Calculated properties

Calculations on Ru5ZrSi4 (P4/mmm, #123) (+3.38% shear strain between [001] and [100]) with PBEsol yield a density of states within about 0.2 eV of the Fermi energy of 0.396 states/eV per atom, an energy relative to the unstrained structure of 1.838 meV atom⁻¹ and a shear stress σs of 1.481 GPa. With r2SCAN, we obtain for Pt2Ni (Immm) (spins ferromagnetic) an atomic volume of 14 A^3/atom. Calculations on In2Co (Fddd, #70) (at 10 GPa) with HSE12s yield a density of states within about 0.4 eV of the Fermi energy of 0.405 states/eV per atom. With HSE06, we obtain for Nb3TaB4 (Pm-3m, #221) (+1.6% uniaxial strain along [110]) a density of states within about 0.2 eV of the Fermi energy of 0.142 states/eV per atom, an energy relative to the unstrained structure of 3.491 meV atom⁻¹ and a σ (uniaxial, tension positive) of 5.782 GPa. With PBEsol, we obtain for In2Ag2MgSr (P-3m1, #164) (+1% biaxial strain in the (0001) plane) a density of states within about 0.2 eV of the Fermi energy of 0.437 states/eV per atom and an average in-plane stress (tensile positive) of 1.311 GPa. With r2SCAN, we obtain for Ta3B2 (P4/mbm, #127) (+0.5% uniaxial strain along [100]) a density of states within about 0.2 eV of the Fermi energy of 0.240 states/eV per atom, an energy relative to the unstrained structure of 0.478 meV atom⁻¹ and a σ (uniaxial, tension positive) of 2.472 GPa. Calculations on GeSi6C3 (R3m, #160) (at 4.5 GPa) with r²SCAN+rVV10 yield a change in cell volume of -7.897 %. With r²SCAN+rVV10, we obtain for NiCoW2Si2 (R-3m, #166) a density of states within about 0.2 eV of the Fermi energy of 0.688 states/eV per atom. Calculations on Ga4AlP5 (R3m) (+2.4% biaxial strain in the (0001) plane, other dimensions held) with GFN1-xTB (tight binding) yield an energy relative to the unstrained structure of 12.72 meV atom⁻¹ and an average in-plane stress (tensile positive) of 3.602 GPa. With MACE-MPA-0 (machine-learned potential), we obtain for Fe2CoPt2Ni3 (Pmmm) a lowest optical phonon frequency at Γ (imaginary shown as negative) of 97.47 cm^-1. Calculations on Ni3Cu7 (C2/m) with vdW-DF yield a density of states within about 0.2 eV of the Fermi energy of 0.573 states/eV per atom. With MS0, we obtain for Cu2CdI4 (I-42m, #121) an atomic volume of 33 A^3/atom. With LDA (VWN), we obtain for GaAlNb6 (Pm-3, #200) a density of states within about 0.2 eV of the Fermi energy of 1.442 states/eV per atom. With PBEsol, we obtain for MoLaO4 (C2/c, #15) an E_form of -2.7 eV atom⁻¹. Calculations on ZnSnMg2O4 (P2/m, #10) with MACE-MPA-0 (machine-learned potential) yield a lowest optical phonon frequency at Γ (imaginary shown as negative) of -66.19 cm^-1. With r²SCAN+rVV10, we obtain for Co5O8 (F-43m, #216) an E_form of -1.3 eV atom⁻¹. Calculations on YSc2AlN4 (Pmmm) with optB88-vdW yield a lowest optical phonon frequency at Γ (imaginary shown as negative) of -181.6 cm^-1. Calculations on Bi2NiRuTi2 (I-42d, #122) with vdW-DF3-opt1 yield a me* of 0.92 m_0. With r2SCAN, we obtain for In7NAs6 (R3m, #160) (+0.8% biaxial strain in the (0001) plane) a strain along the (0001) plane normal of -0.491 %. Calculations on InCoF6 (R-3) with PBEsol yield an atomic volume of 13 A^3/atom. Calculations on Pt3Rh2Fe (P3m1, #156) with optB88-vdW yield a calculated bandgap of 0.0 eV. Calculations on PtMo (Pmma, #51) (-1.5% biaxial strain in the (001) plane) with mBEEF yield a density of states within about 0.2 eV of the Fermi energy of 0.552 states/eV per atom, an average vF of 4.535 10⁵ m/s, an energy relative to the unstrained structure of 14.28 meV atom⁻¹ and an average in-plane stress (tensile positive) of -10.55 GPa. Calculations on SiGe3 (P3m1, #156) (+1.5% biaxial strain in the (0001) plane) with r2SCAN yield an energy relative to the unstrained structure of 5.428 meV atom⁻¹ and an average in-plane stress (tensile positive) of 2.923 GPa. Calculations on In2Li3 (R-3m, #166) (+0.5% biaxial strain in the (0001) plane) with r2SCAN yield a density of states within about 0.2 eV of the Fermi energy of 0.202 states/eV per atom, an energy relative to the unstrained structure of 0.092 meV atom⁻¹ and an average in-plane stress (tensile positive) of 0.541 GPa. With vdW-DF2, we obtain for Mg3Pt2 (P-3m1, #164) a B0 of 75 GPa. With SCAN, we obtain for K2PdF3Cl (Amm2) (remark: doubtful) a me* of 1.63 m_0. With PBEsol, we obtain for CoPt3 (I4/mmm) (remark: without LO-TO splitting) an ω_max(Γ) of 204 cm^-1. Calculations on In6N2P3As (P3m1, #156) with r2SCAN yield an elastic stiffness constant C44 of 28.06 GPa, a Hill-averaged Poisson ratio of 0.316, a theoretical Vickers hardness (Hv, empirical model) of 4.867 GPa, an aggregate compressional wave velocity VP of 4.699 km/s, a speed of sound (shear waves, polycrystal) of 2.438 km/s and a Debye temperature from elastic constants of 287.5 K. Calculations on Co3Re (P63/mmc, #194) with r2SCAN (remark: doubtful) yield a lowest optical phonon frequency at Γ (imaginary shown as negative) of 109.4 cm^-1. With PET-OMat-S (machine-learned potential), we obtain for In3Co3Pd2 (P-62m, #189) an atomic volume of 17 A^3/atom. With HSE06, we obtain for NbIr (P4/mmm) a calculated bandgap of 0.0 eV. Measurements on NbIr (phase not stated) find a band gap of 0 eV (a metal, no gap). With PBEsol0, we obtain for MnSTe (F-43m, #216) (remark: doubtful) a calculated bandgap of 1.0 eV.